DFT results

Calculations on tetragonal AgHg2AlTe4 (space group I-42m) (gap: HSE06, wavelength: 248, period: 100, width: 30, height: 150) with an index that was given by hand (remark: with an index that was given by hand) yield an extinction ratio of the wire grid at 248 nm of 32.3 dB, a pass-axis transmittance of the wire grid at 248 nm of 44 %, a 248 nm refractive index (RI) of the film of 2.25 and a k (film, λ = 248 nm) of 2.02.